DFT results

Compound & Space group & Theory & Result \\
\hline
SrH2 & P63/mmc & HSE06 hybrid DFT & theoretical energy band gap 2.17 eV \\
filled skutterudite SrFe$_4$As$_{12}$ & - & r2SCAN meta-GGA & ΔH$_f$ -0.26 eV atom⁻¹ \\
RbLuZnS$_3$ & Cmcm & r2SCAN+rVV10 & average Bader charge of Rb 0.83 e; average Bader charge of Lu 1.99 e; average Bader charge of Zn 0.85 e; average Bader charge of S -1.23 e \\
In6GaBi2 & C2/m & r2SCAN+rVV10 & smallest indium–indium separation d$_{min}$ 3.07 Å; first-neighbor distance r(In–Bi) 3.11 Å; first-neighbor distance r(In–Ga) 3.13 Å \\